Computed values

When Cl4GaLi (space group C2/m, monoclinic) is calculated with PBE+D3(BJ), the average nearest-neighbor distance at the 6-coordinate Li site is 2.508 Å. When CLi2O7SiSn (space group P2_1/m, monoclinic) is calculated with DFT (PBEsol), the average nearest-neighbor distance at the 6-coordinate Li site is 2.274 Å. We ran PBE+D3(BJ) on InLiP2O6 (space group C2) and found that its average nearest-neighbor distance at the 6-coordinate Li site is 2.273 Å. When Na3Li2Cl5 (space group C2/m) is calculated with DFT (PBE), the average nearest-neighbor distance at the 6-coordinate Li site is 2.668 Å.